DFT results

Calculations on monoclinic UFr3Cl6 [P2_1/c, No. 14] with r2SCAN+U yield a 6d-projected electron count per U site in the occupied bands of 1.7, a 5f-projected electron count per U site in the occupied bands of 3.2, a uranium 5f band centre (filled states only, valence band top at zero) of -0.05 eV, a 3p-projected electron count per Cl site in the occupied bands of 5.6 and a chlorine 3p band centre (filled states only, valence band top at zero) of -3.96 eV.

Calculations on tetragonal Co2ScB2 [I4/mmm, No. 139] with r²SCAN yield a 3d-projected electron count per Sc site in the occupied bands of 1.8, a DOS-weighted average of E − EF over occupied Sc 3d states of -2.86 eV, a 3d-projected electron count per Co site in the occupied bands of 7.8, a DOS-weighted average of E − EF over occupied Co 3d states of -2.19 eV, a 2p-projected electron count per B site in the occupied bands of 2.7 and a DOS-weighted average of E − EF over occupied B 2p states of -3.63 eV.

Calculations on Y2RuPt3Si4 [P-4m2] with r²SCAN yield a 4d-projected electron count per Y site in the occupied bands of 2.1, a DOS-weighted average of E − EF over occupied Y 4d states of -3.00 eV, a 4d-projected electron count per Ru site in the occupied bands of 7.5, a DOS-weighted average of E − EF over occupied Ru 4d states of -2.67 eV, a 5d-projected electron count per Pt site in the occupied bands of 8.9 and a DOS-weighted average of E − EF over occupied Pt 5d states of -4.84 eV.

Calculations on tetragonal GaIr4La2Ge3 [P-4m2, No. 115] with r²SCAN yield a 4p-projected electron count per Ge site in the occupied bands of 2.8 and a DOS-weighted average of E − EF over occupied Ge 4p states of -3.99 eV.

With r²SCAN, we obtain for Y2MgAu4Si3 [P-4m2] a 4d-projected electron count per Y site in the occupied bands of 2.2, a DOS-weighted average of E − EF over occupied Y 4d states of -2.61 eV, a 5d-projected electron count per Au site in the occupied bands of 9.6, a DOS-weighted average of E − EF over occupied Au 5d states of -5.66 eV, a 3p-projected electron count per Si site in the occupied bands of 3.3 and a DOS-weighted average of E − EF over occupied Si 3p states of -3.63 eV.

With r2SCAN+rVV10, we obtain for C14H8Br2S2 [C2/c] a 2p-projected electron count per C site in the occupied bands of 3.0, a 1s-projected electron count per H site in the occupied bands of 0.7, a hydrogen 1s band centre (filled states only, valence band top at zero) of -6.29 eV, a 3p-projected electron count per S site in the occupied bands of 4.0, a sulfur 3p band centre (filled states only, valence band top at zero) of -3.21 eV and a 4p-projected electron count per Br site in the occupied bands of 5.1.

With r²SCAN, we obtain for tetragonal GaPt4Pd4 [I4/mmm, No. 139] a 4d-projected electron count per Pd site in the occupied bands of 9.2, a DOS-weighted average of E − EF over occupied Pd 4d states of -2.89 eV, a 5d-projected electron count per Pt site in the occupied bands of 9.0, a DOS-weighted average of E − EF over occupied Pt 5d states of -3.14 eV, a 4s-projected electron count per Ga site in the occupied bands of 1.1 and a DOS-weighted average of E − EF over occupied Ga 4s states of -7.37 eV.

With r²SCAN, we obtain for monoclinic Ni4CoW [C2/m, No. 12] a 5d-projected electron count per W site in the occupied bands of 5.1, a DOS-weighted average of E − EF over occupied W 5d states of -3.56 eV, a 3d-projected electron count per Co site in the occupied bands of 7.7, a DOS-weighted average of E − EF over occupied Co 3d states of -2.95 eV, a 3d-projected electron count per Ni site in the occupied bands of 8.8 and a DOS-weighted average of E − EF over occupied Ni 3d states of -2.30 eV.

Calculations on Y4CBiSb [Cmcm] with r2SCAN+rVV10 yield a 4d-projected electron count per Y site in the occupied bands of 2.0, a 2p-projected electron count per C site in the occupied bands of 3.3, a DOS-weighted average of E − EF over occupied C 2p states of -2.73 eV, a 6s-projected electron count per Bi site in the occupied bands of 1.6, a DOS-weighted average of E − EF over occupied Bi 6s states of -11.69 eV and a 6p-projected electron count per Bi site in the occupied bands of 3.8.

With r²SCAN, we obtain for cubic Tl3SeO4F [P-43m, No. 215] a 6s-projected electron count per Tl site in the occupied bands of 1.8, a thallium 6s band centre (filled states only, valence band top at zero) of -2.66 eV, a 6p-projected electron count per Tl site in the occupied bands of 0.5, a thallium 6p band centre (filled states only, valence band top at zero) of -3.13 eV, a 4p-projected electron count per Se site in the occupied bands of 1.4 and a selenium 4p band centre (filled states only, valence band top at zero) of -5.81 eV.

Calculations on orthorhombic CuLaSrTe2S [Cmcm, No. 63] with r2SCAN+rVV10 yield a 5d-projected electron count per La site in the occupied bands of 2.0, a 4f-projected electron count per La site in the occupied bands of 0.2, a lanthanum 4f band centre (filled states only, valence band top at zero) of -1.41 eV, a 3d-projected electron count per Cu site in the occupied bands of 9.8, a copper 3d band centre (filled states only, valence band top at zero) of -1.91 eV and a 5s-projected electron count per Te site in the occupied bands of 1.8.

With r²SCAN, we obtain for orthorhombic GaPt3La4 [Pmm2, No. 25] a 5d-projected electron count per La site in the occupied bands of 2.1, a DOS-weighted average of E − EF over occupied La 5d states of -2.39 eV, a 4f-projected electron count per La site in the occupied bands of 0.2, a DOS-weighted average of E − EF over occupied La 4f states of -2.16 eV, a 5d-projected electron count per Pt site in the occupied bands of 8.9 and a DOS-weighted average of E − EF over occupied Pt 5d states of -3.36 eV.

With r²SCAN, we obtain for orthorhombic Ga2ZnY [Cmcm, No. 63] a 4d-projected electron count per Y site in the occupied bands of 2.3, a DOS-weighted average of E − EF over occupied Y 4d states of -2.52 eV, a 3d-projected electron count per Zn site in the occupied bands of 9.9, a DOS-weighted average of E − EF over occupied Zn 3d states of -7.80 eV, a 4s-projected electron count per Ga site in the occupied bands of 1.2 and a DOS-weighted average of E − EF over occupied Ga 4s states of -6.77 eV.

With r²SCAN, we obtain for orthorhombic Lu2SrO4 [Pnma, No. 62] a 5d-projected electron count per Lu site in the occupied bands of 1.2, a lutetium 5d band centre (filled states only, valence band top at zero) of -2.51 eV, a 4f-projected electron count per Lu site in the occupied bands of 14, a lutetium 4f band centre (filled states only, valence band top at zero) of -1.70 eV, a 2p-projected electron count per O site in the occupied bands of 5.0 and an oxygen 2p band centre (filled states only, valence band top at zero) of -1.93 eV.

Calculations on C15H14Cl2CuN6O2 [P-1] with r2SCAN+rVV10 yield a 2p-projected electron count per N site in the occupied bands of 3.0, a nitrogen 2p band centre (filled states only, valence band top at zero) of -5.45 eV, a 1s-projected electron count per H site in the occupied bands of 0.7, a hydrogen 1s band centre (filled states only, valence band top at zero) of -5.84 eV, a 3p-projected electron count per Cl site in the occupied bands of 5.6 and a chlorine 3p band centre (filled states only, valence band top at zero) of -1.86 eV.

Calculations on monoclinic SnP4O12 [C2/c, No. 15] with r²SCAN yield a 5s-projected electron count per Sn site in the occupied bands of 0.6, a tin 5s band centre (filled states only, valence band top at zero) of -9.00 eV, a 5p-projected electron count per Sn site in the occupied bands of 0.9, a tin 5p band centre (filled states only, valence band top at zero) of -6.28 eV, a 3p-projected electron count per P site in the occupied bands of 1.1 and a phosphorus 3p band centre (filled states only, valence band top at zero) of -6.09 eV.